Computed values

| formula | space group | method | calculated band gap [eV] |
|---|---|---|---|
| Cu₂NiO₃ | C2/m | r2SCAN | 0.19 |
| CsCuWS4 | I-4 | PBE | 1.63 |